First-principles data

2H-aluminum phosphide
functional: WC
hole eff. mass (directional harmonic avg.): 0.435 mₑ
G_VRH: 44.13 GPa
Hill Young's modulus EH: 113.3 GPa
elastic stiffness coefficient c11: 152.4 GPa
elastic stiffness coefficient c12: 61.50 GPa